Computed values

dielectric-dependent r2SCAN hybrid on r2SCAN geometries run on gallium arsenide (space group F-43m), Mg on Ga's site at the As core of the perfect 60° dislocation, Burgers vector 1/2⟨110⟩, line along ⟨110⟩, glide plane (111), core structure: glide set, with a 5/7 ring and a single period, one defect per 16.0 Å of line (remark: the same calculation in r2SCAN missed its lab check in Si; includes the potential of a charged line, which depends on the cell) finished: binding energy to the dislocation in charge state -1 (positive = attractive) = 0.75 eV
r²SCAN run on silicon carbide (space group P6_3mc), F on C's site at the Si core of the basal 30° Shockley partial, 4H polytype, Burgers vector 1/3⟨1-100⟩, line along ⟨11-20⟩, glide plane (0001), core structure: glide set, with its core atoms paired along the line, one defect per 12.3 Å of line (remark: this method missed its lab check in Si) finished: segregation energy to the dislocation with E_F at VBM + 0.44 eV, sign chosen so that positive means attraction = 1.23 eV, segregation energy to the dislocation with E_F at VBM + 2.44 eV, sign chosen so that positive means attraction = 2.74 eV
r²SCAN run on silicon (space group Fd-3m), interstitial C at the 30° Shockley partial, Burgers vector 1/6⟨112⟩, line along ⟨110⟩, glide plane (111), core structure: glide set, with its core atoms paired along the line, one defect per 15.4 Å of line (remark: this method missed its lab check) finished: segregation energy to the dislocation with E_F at VBM + 0.14 eV, sign chosen so that positive means attraction = 1.55 eV, segregation energy to the dislocation with E_F at VBM + 0.73 eV, sign chosen so that positive means attraction = 1.51 eV